DFT results

Compound; Symmetry; Case; Functional; Highest power factor over relaxation time (300 K) [×10¹⁰ W/(m K² s)]; Highest power factor over relaxation time (600 K) [×10¹⁰ W/(m K² s)]; Highest power factor over relaxation time (900 K) [×10¹⁰ W/(m K² s)]
BiSe2; C2/m; electrons; HSE06 + SOC; 4.9; 14; 24
Al1 B2 La1 O6; R-3, no. 148; p-type carriers; HSE06 + SOC; 33; 33; 29